Computed values

With SevenNet-0 (machine-learned potential), we obtain for a neutral V_Ti center (14-fold site) in Ti₆BSi₂ (P-62m, #189) (vs. pure elements, 27 atoms/cell) a defect formation energy of 2.71 eV.

With DFT-PBE, we obtain for a F_O center (4-fold site) in ZnSc₂GeO₆ (R3, #146) (with 16.7% fluorine) a lattice constant a of 5.315 Å and a mean distance from the doped site to its 4 nearest neighbours of 2.311 Å.

With PBE+D3(BJ), we obtain for a 2D sheet of BiSbTe₃ (P2/m, #10) (1-layer-thick film) an electron affinity of 4.26 eV.

Calculations on MgNa₄Te₂Br₂ (I4/mmm, #139) with DFT-PBE yield a calculated band gap of 0.52 eV.